With r²SCAN, we obtain for SrAgAlGa5 (#99) (remark: doubtful: the cell and its end members may not have kept one structure) an energy of mixing ΔE_mix (reference states: SrAgAl6 and SrAgGa6, both in space group P4/mmm) of 13.76 meV/atom.

With vdW-DF2, we obtain for a (110)-oriented surface of RhPtNi2 (#99) (d_slab = 5.7 Å) a WF of 5.09 eV.

With HSE06, we obtain for a (010)-oriented surface of ordered Cd0.8Zn0.2S0.8Se0.2 (#44) (d_slab = 6.1 Å) an average distance from each atom to its closest neighbor of 2.457 angstrom, a distance between the top and bottom atomic planes of the slab of 4.648 angstrom and a minimum interatomic distance of 2.320 angstrom.

With PBEsol, we obtain for a (001)-oriented surface of Pd2Au (#15) (d_slab = 4.6 Å) a computed bandgap of 0.00 eV.

With PBEsol, we obtain for Cd substituting for Ga (8-fold site) in SrLaGa2 (P-1) (1 in 16) a density of electronic states g(E) within roughly 0.4 eV on either side of the Fermi level of 0.834 states/eV per atom.

With MACE-MPA-0 (machine-learned potential), we obtain for Cs2SeTeS (#9) a formation energy from the elements of -0.80 eV per atom.

Calculations on a (010)-oriented surface of YTaN2 (#62) (d_slab = 4.8 Å) with r²SCAN yield a WF of 3.40 eV.

Calculations on a neutral Br_i center in YTlGeBr6 (#149) (relative to the pure elements, supercell of 27 atoms) with PBEsol yield an energy of formation of 0.23 eV.

With r²SCAN, we obtain for Hf3Fe2Ni (#123) a length of lattice vector a of 3.111 angstrom and a c of 9.556 angstrom.

With PBEsol, we obtain for a (10-10)-oriented surface of Rh2Au3Zn4 (#164) (d_slab = 14.8 Å) a density of electronic states g(E) within roughly 0.2 eV on either side of the Fermi level of 0.354 states/eV per atom.

Calculations on a (100)-oriented surface of Rb3AuI2 (#139) (d_slab = 7.6 Å) with HSE06 yield a surface energy of 0.17 J/m².

With r²SCAN, we obtain for the (110) surface of VAu3 (P4/nmm) (8.8 Å film) (remark: doubtful: the cell isn't fully relaxed) a magnetic moment per atom of 0.37 μB/atom.

Calculations on Pb substituting for Al in a sheet of AlCl3 (1 in 8) with HSE06 yield an IP of 7.40 eV.

With HSE06+D3(BJ), we obtain for a Zn_Ga center (site 1 of 6) in ordered GaTe0.5S0.5 (#8) (1/18 substitution) a ΔE_sub of 0.84 eV.

Calculations on Sb substituting for Ta in 1T-TaS2 (P-3m1) (1 in 9) with r²SCAN yield a density of electronic states g(E) within roughly 0.4 eV on either side of the Fermi level of 0.386 states/eV per atom.

With LDA, we obtain for an Al_B center (site 2 of 2) in InGa2B2As5 (#160) (1/8 substitution) (remark: doubtful: it includes the strain energy of another functional's geometry) a ΔE_sub of -2.02 eV.